DFT results

Within r2SCAN with HSE06 band edges, a Pm-on-Cu substitution (Pm(Cu)) in cubic Cu₂O in Pn3̄m (growth conditions giving the lowest defect formation energy) (remark: further charges may be stable) is found to have a formation energy in the +2 charge state with the Fermi level at the valence band maximum of 1.52 eV.

Sc vacancy in SrSc2F8 in C2/m (in the growth that favours it most) was studied in r2SCAN with HSE06 band edges (remark: further charges may be stable), where its formation energy in the +2 charge state with the Fermi level at the valence band maximum equals 3.31 eV, its formation energy in the +1 charge state with the Fermi level at the valence band maximum equals 4.42 eV, its formation energy in the 0 charge state with the Fermi level at the valence band maximum equals 5.89 eV, its formation energy in the -1 charge state with the Fermi level at the valence band maximum equals 7.40 eV, its formation energy in the -2 charge state with the Fermi level at the valence band maximum equals 8.13 eV and its formation energy in the -3 charge state with the Fermi level at the valence band maximum equals 11.51 eV.

A Nd-on-Sc substitution (Nd(Sc)) in orthorhombic ScAlN₂ in Pmc2₁ (growth conditions giving the lowest defect formation energy) was studied in r2SCAN with HSE06 band edges, where its formation energy in the +1 charge state with the Fermi level at the valence band maximum equals 0.40 eV and its formation energy in the 0 charge state with the Fermi level at the valence band maximum equals 0.74 eV.

Within r2SCAN+rVV10 with HSE06 band edges, a N-on-Se substitution (N(Se)) in monoclinic HgCd₂Se₃ in Cc (Wyckoff 4a (0.37, 0.25, 0.63), at the chemical potential limit that most favors the defect) is found to have a formation energy in the +1 charge state with the Fermi level at the valence band maximum of 4.60 eV, a formation energy in the 0 charge state with the Fermi level at the valence band maximum of 4.36 eV and a formation energy in the -1 charge state with the Fermi level at the valence band maximum of 4.39 eV.

An As-on-Ge substitution (As(Ge)) in orthorhombic SrCa₃Ge₂ in Pmc2₁ (2b (0.5 0.15 0.28), allowed μi giving the lowest defect E_form) was studied in r2SCAN with HSE06 band edges, where its formation energy in the +1 charge state with the Fermi level at the valence band maximum equals -0.52 eV and its formation energy in the 0 charge state with the Fermi level at the valence band maximum equals 0.29 eV.

Within r2SCAN with HSE06 band edges, a Mg-on-Cu substitution (Mg(Cu)) in tetragonal LaBiCu₂O₂Se₂ in P4mm (growth conditions giving the lowest defect formation energy) is found to have a formation energy in the +1 charge state with the Fermi level at the valence band maximum of 1.49 eV and a formation energy in the 0 charge state with the Fermi level at the valence band maximum of 2.49 eV.

Within r2SCAN with HSE06 band edges, a F-on-O substitution (F(O)) in monoclinic Li₂HfO₃ in C2/c (Wyckoff site 8f, x = 0.23, y = 0.42, z = 0.51, optimal growth conditions for forming this defect) (remark: further charges may be stable) is found to have a formation energy in the +1 charge state with the Fermi level at the valence band maximum of -3.98 eV, a formation energy in the 0 charge state with the Fermi level at the valence band maximum of 1.36 eV, a formation energy in the -1 charge state with the Fermi level at the valence band maximum of 7.91 eV and a formation energy in the -2 charge state with the Fermi level at the valence band maximum of 14.14 eV.

Within r2SCAN+rVV10 with HSE06 band edges, an Er vacancy (V(Er)) in orthorhombic CsErCdTe₃ in Cmcm (growth conditions giving the lowest defect formation energy) (remark: further charges may be stable) is found to have a formation energy in the +1 charge state with the Fermi level at the valence band maximum of 1.37 eV, a formation energy in the -1 charge state with the Fermi level at the valence band maximum of 2.37 eV, a formation energy in the -2 charge state with the Fermi level at the valence band maximum of 3.03 eV and a formation energy in the -3 charge state with the Fermi level at the valence band maximum of 4.14 eV.

Sm on Sr's site in Sr3AlP3 in Cmce (site 8f at 0 0.17 0.15, in the growth that favours it most) was studied in r2SCAN+rVV10 with HSE06 band edges, where its formation energy in the +1 charge state with the Fermi level at the valence band maximum equals -0.50 eV and its formation energy in the 0 charge state with the Fermi level at the valence band maximum equals 1.26 eV.

O vacancy in Sr5CaAl2O8F2 in Fmm2 (site 8c at 0 0.15 0.48, in the growth that favours it most) was studied in r2SCAN with HSE06 band edges (remark: further charges may be stable), where its formation energy in the +2 charge state with the Fermi level at the valence band maximum equals -5.52 eV, its formation energy in the +1 charge state with the Fermi level at the valence band maximum equals -2.21 eV and its formation energy in the 0 charge state with the Fermi level at the valence band maximum equals 1.20 eV.

Within r2SCAN with HSE06 band edges, V on Ta's site in Sr2TaN3 in C2/c (in the growth that favours it most) (remark: further charges may be stable) is found to have a formation energy in the +4 charge state with the Fermi level at the valence band maximum of 0.00 eV, a formation energy in the +3 charge state with the Fermi level at the valence band maximum of 0.03 eV, a formation energy in the +1 charge state with the Fermi level at the valence band maximum of 0.05 eV, a formation energy in the 0 charge state with the Fermi level at the valence band maximum of 0.24 eV and a formation energy in the -1 charge state with the Fermi level at the valence band maximum of 3.28 eV.

A Li-on-Sr substitution (Li(Sr)) in tetragonal SrCuTeF in P4/nmm (growth conditions giving the lowest defect formation energy) was studied in r2SCAN with HSE06 band edges, where its formation energy in the 0 charge state with the Fermi level at the valence band maximum equals 0.93 eV and its formation energy in the -1 charge state with the Fermi level at the valence band maximum equals 1.01 eV.